MgZrIrIn(110) surface [F-43m, No. 216], 6.9 Å thick film / PBEsol / theoretical band gap 0.00 eV
Ca2AuGe2 [C2/m], (010) surface, 6.6 Å film / HSE06 / theoretical band gap 0.00 eV